DFT-PBEsol predicts that cubic SrSnO3 [Pm-3m] has a Poisson's ratio (Hill average) of 0.236, a longitudinal speed of sound in a polycrystal of 6.912 km/s, a transverse speed of sound in a polycrystal of 4.065 km/s and an elastic Debye temperature of 561.5 K.
AM05 gives cubic ScPb2SbO6 [Fm-3m] a lowest optical phonon at the zone centre (negative if imaginary) of -153.0 cm⁻¹.
DFT-PBEsol gives cubic Rb2Se [Fm-3m] (keeping the Rb2S lattice) a mean distance to the nearest neighbour of 3.326 Å and a mean distance from the Se site to its 8 nearest neighbours of 3.326 Å.
DFT-PBEsol gives orthorhombic TaW2Co8Ni [Pmm2] (remark: doubtful: it includes the strain energy of another functional's geometry) a formation energy of -0.15 eV per atom.